Simulation summary

AM05 run on Ca2SnO4 in Pbam, no. 55, As_O center (4-fold site), 1 out of 16 (remark: doubtful: it includes the strain energy of another functional's geometry) finished: substitutional energy = 6.5 eV
PBEsol run on Bi2O2Te in I4/mmm, no. 139, Sb_Te center, 1 out of 5 finished: substitutional energy = 1.4 eV
PBEsol run on Sc5CSe4 in I4/m, no. 87, S_Se center, 1 out of 12 finished: substitutional energy = -0.6 eV
HSE06+D3(BJ) run on Sb2AsS2 in C2/m, no. 12, Ga_Sb center (3-fold site), 1 out of 12 (remark: doubtful: it includes the strain energy of another functional's geometry) finished: substitutional energy = 0.2 eV
SCAN+rVV10 run on ScAs3S6 in P21/m, no. 11, Sb_As center (site 3 of 3), 1 out of 12 (remark: doubtful: it includes the strain energy of another functional's geometry) finished: substitutional energy = -0.2 eV
PET-OMat-S (machine-learned potential) run on SrPdAuSi2 in I-4m2, no. 119, Ge_Si center, 1 out of 10 finished: substitutional energy = 0.1 eV
PBEsol run on Sr3Cu9Al2 in C2/m, no. 12, Zn_Cu center (4-fold site), 1 out of 18 finished: substitutional energy = -0.2 eV
PET-OMAD-S (machine-learned potential) run on Mg4Ag3In in P4/mmm, Ga substituting for In, 1 in 4 finished: substitutional energy = -0.1 eV
LDA run on rocksalt ZrN, H_N center, 1 out of 16 (remark: doubtful: it includes the strain energy of another functional's geometry) finished: substitutional energy = 3.5 eV
vdW-DF3-opt1 run on ordered Ti2Sn0.5Si0.5N in P-6m2, no. 187, As_N center, 1 out of 8 (remark: doubtful: it includes the strain energy of another functional's geometry) finished: substitutional energy = 4.5 eV
rev-vdW-DF2 run on La3Pd4 in R-3, Ba substituting for La, 1 in 12 (remark: doubtful: it includes the strain energy of another functional's geometry) finished: substitutional energy = 0.8 eV
LDA run on Ta3Nb3AsP5 in P1, no. 1, W_Ta center (next to 4 As and 2 P), 1 out of 12 (remark: doubtful: it includes the strain energy of another functional's geometry) finished: substitutional energy = 1.0 eV
r2SCAN+SOC run on Zr5Co2Ga in I4/mcm, Cd substituting for Ga, 1 in 4 finished: substitutional energy = 1.4 eV
SevenNet-l3i5 (machine-learned potential) run on LiLuS2 in R-3m, P substituting for S, 1 in 14 finished: substitutional energy = 2.5 eV
r2SCAN+D4 run on MgCd5Se4Te2 in P3m1, no. 156, P_Se center (site 3 of 4), 1 out of 12 finished: substitutional energy = 2.2 eV
PBEsol run on YbBO3 in R-3c, no. 167, Al_B center, 1 out of 8 finished: substitutional energy = 0.1 eV
PBEsol run on rocksalt InP in Fm-3m, no. 225, Zr_In center, 1 out of 16 finished: substitutional energy = -2.1 eV
vdW-DF3-opt1 run on LiZr3 in I4/mmm, no. 139, Hf_Li center, 1 out of 8 (remark: doubtful: it includes the strain energy of another functional's geometry) finished: substitutional energy = -0.5 eV
r2SCAN run on akimotoite (MgSiO3) in R-3, H substituting for O, 1 in 42 (remark: doubtful: the cell isn't fully relaxed) finished: substitutional energy = 7.7 eV
PET-OMat-S (machine-learned potential) run on ordered Cd0.5Hg0.5Se0.75Te0.25 in P1, no. 1, Bi_Hg center (next to 2 Se and 2 Te), 1 out of 8 finished: substitutional energy = 0.4 eV
r2SCAN+rVV10 run on Hg3SSe2 in Cm, no. 8, In_Hg center (next to 1 S and 3 Se), 1 out of 18 finished: substitutional energy = -0.7 eV
r2SCAN+D3(BJ) run on Sc3Zn2Ga in P-3m1, no. 164, Ti_Sc center (8-fold site), 1 out of 18 finished: substitutional energy = 0.6 eV
HSE06 run on BaY2O4 in Fd-3m, no. 227, Ca_Ba center, 1 out of 8 finished: substitutional energy = -0.4 eV
MACE-MPA-0 (machine-learned potential) run on AgCuHgGeS4 in I-4, no. 82, P_S center, 1 out of 16 finished: substitutional energy = 0.7 eV
HSE06 run on Sn2Si2Ge3 in Cm, no. 8, Sb_Si center (site 2 of 4), 1 out of 12 (remark: doubtful: it includes the strain energy of another functional's geometry) finished: substitutional energy = 0.6 eV
r2SCAN+rVV10 run on SrTl2SnCl6 in R3, no. 146, Br_Cl center (site 2 of 2), 1 out of 18 (remark: doubtful: it relaxed to a cell whose proportions differ from the given one's by over 8%) finished: substitutional energy = 0.3 eV
r2SCAN+rVV10 run on Tl3Cu3Ta2S8 in P1, no. 1, Se_S center (site 1 of 4), 1 out of 16 finished: substitutional energy = 0.4 eV
HSE06 run on Mg2GeO4 in Fd-3m, no. 227, Fe_Mg center, 1 out of 16 finished: substitutional energy = 2.5 eV
HSE06 run on Zr5Pb3O in P63/mcm, N substituting for O, 1 in 4 finished: substitutional energy = 1.4 eV
r2SCAN+rVV10 run on Sr5Bi2O2 in P4/mmm, no. 123, Ca_Sr center (14-fold site), 1 out of 20 finished: substitutional energy = -0.2 eV
HSE06 run on ScPt6Zn in P4/mmm, Ga substituting for Zn, 1 in 4 finished: substitutional energy = -0.6 eV
r2SCAN+SOC run on Ba2Ag in P31m, no. 157, Pd_Ag center (site 1 of 2), 1 out of 9 (remark: doubtful: it includes the strain energy of another functional's geometry) finished: substitutional energy = -0.8 eV